Calculated properties

bulk Cu (Fm-3m), etch reaction Cu(s) + Hhfac(g) + PMe3(g) → Cu(hfac)(PMe3)(g) + 0.5 H2(g) by r2SCAN+rVV10 -> overall reaction energy per atom removed -0.05 eV
zinc-blende SiGe (F-43m), interstitial vanadium (V, which isn't a vacancy), an ordered alloy, net spin 2 μB at charge +1 and 1 μB at charge 0, in a metastable form at charge +1 by DD-r2SCAN (remark: the spin is unsure; from an extrapolated curve; such barriers missed their lab check, and real ones can be far lower) -> classical capture barrier from the configuration-coordinate curves (electron capture at charge +1) 0.12 eV, classical capture barrier from the configuration-coordinate curves (hole capture at charge 0) 1.81 eV
amorphous indium gallium zinc oxide with an atomic ratio of In:Ga:Zn = 1:3:6, H atom (neighbours Zn at 1.66 Å (which has 3 O), Zn at 1.73 Å (3 O); nearest O at 2.52 and 2.53 Å) at interstitial H (charge 0; as H on metal; nearest metals Zn at 1.7 Å, Zn at 1.7 Å, Zn at 2.8 Å, Zn at 3.0 Å and Zn at 3.1 Å) by LAK on r2SCAN geometries (remark: a learned potential made the glass; the structure isn't a minimum in HSE06; this form is never the stable one in HSE06) -> net s spin on the atom (in its PAW sphere) 0.108 electrons
reaction RuF5(g) + 7 [Al(CH3)2Cl]2(g) → RuAl2(s) + 5 Al(CH3)2F(g) + 7 Al(CH3)Cl2(g) + 11 CH3(g) by rev-vdW-DF2 (remark: this method missed its lab check, putting depositions too far uphill) -> electronic reaction energy 16.35 eV, reaction free energy with each gas at 1 bar (200 °C) 3.66 eV, reaction free energy with each gas at 1 bar (300 °C) 1.33 eV, reaction free energy with each gas at 1 bar (400 °C) -0.97 eV
ZrO₂:Al (Pca2₁, 6.25% cation-site substitution, 1.56% of O sites vacant for charge balance), -2% biaxially strained (001) film, disorder represented by a single Zr₃₀Al₂O₆₃ SQS, concerted polarization flip via Pbcm as the oxygens pass between cations from one side of their plane to the other by GGA-PBEsol (remark: not checked against measurements) -> switching barrier 117.0 meV per formula unit, energy of the reversed state relative to the start, with the dopants left in place 19.0 meV per formula unit, spontaneous polarization (half the charge switched along c) 66.3 μC/cm²
low-density amorphous InGaZnO₄ (4.75 g/cm³), In atom (bonded to 5 O; 3.79 Å from the defect) at interstitial H (charge -1; as H on metal; nearest metals In at 1.7 Å, In at 3.0 Å, Ga at 3.2 Å, In at 3.3 Å and Zn at 3.6 Å) by HSE06 on r2SCAN geometries (remark: such values missed their lab check, which had only other elements; a learned potential made the glass; usually not the lowest form at this charge) -> quadrupole coupling C_Q of ¹¹⁵In 73 MHz
α-quartz silicon(IV) oxide (P3₂21, #154), interstitial F paired with an Al-on-Si substitution, charge +1, spin 1/2, about C1 symmetry, nucleus: Si with 4 O at 1.59 to 1.66 Å, 1.66 Å from the atom with the most spin by HSE (remark: a lower, rearranged state exists; HSE06, which gave the structure, may spread the hole too far; the isotropic part lacks core polarization) -> principal ²⁹Si hyperfine value (smallest in size) 22.0 MHz, principal ²⁹Si hyperfine value (middle in size) 23.0 MHz, principal ²⁹Si hyperfine value (largest in size) 24.0 MHz
reaction TiCpCl3* → Ti(cyclo[CCHCHCHCH])Cl3* + H* on Si-terminated C54-TiSi2(111) by RPBE//rev-vdW-DF2 (remark: this method puts whole depositions too far uphill) -> reaction energy (each species adsorbed separately) 0.14 eV
rutile-type TiO₂ with 1 Hf substituted for Ti per 8 formula units, P1 phase, epitaxially strained in the (101) plane to match SnO₂, axes of the ideal rutile parent cell by PBEsol on r2SCAN+rVV10 geometries (remark: this method missed its lab check; for one orientation of the dopants) -> optical permittivity along a 6.22, optical permittivity along b 6.19, optical permittivity along c 7.86
amorphous In-Ga oxide (In:Ga = 2:1), Ga atom (bonded to 4 O at 1.83 to 1.94 Å), defect-free, quenched sample 1 by HSE06 on r2SCAN geometries (remark: such values missed their lab check; a learned potential made the glass) -> quadrupole coupling C_Q of ⁷¹Ga 20.1 MHz
Co(0001) with 1.2 I per nm² on its terrace, etch step *Co + *I → CoI(g) (the Co is an adatom, and takes I from the terrace), 0.84 nm² cell by rev-vdW-DF2//r2SCAN+rVV10 (remark: not checked against measurements; the open-shell product is less sure) -> reaction energy (to the separated products) 4.22 eV, desorption energy of the gaseous product 4.06 eV
direct dissociation of CN* to adsorbed C and adsorbed N over Rh(211) by harmonic transition-state theory on RPBE//rev-vdW-DF2 -> log10 of the forward rate constant in s⁻¹ (200 °C) -3.5, log10 of the forward rate constant in s⁻¹ (300 °C) -0.7, log10 of the forward rate constant in s⁻¹ (400 °C) 1.4, log10 of the backward rate constant in s⁻¹ (300 °C, per site at unit coverages) -0.8